Compound & Case & Method & Remark & Activation barrier from the adsorbed reactant [eV] & Energy of the transition state relative to the gas-phase reactant [eV] & Energy of the transition state less that on the clean surface, both relative to the gas [eV] \\
\hline
RuF₅* dissociation to RuF₄* + F* on NH/Ru(0001) with 7.9 NH species/nm² & 1.02 nm² cell & optB88-vdW//rev-vdW-DF2 & the same calculation in rev-vdW-DF2 missed its lab check on clean surfaces' barriers; the layer rearranges into a higher form than its reference, and a lower one may exist & 0.56 & -3.74 & 0.50 \\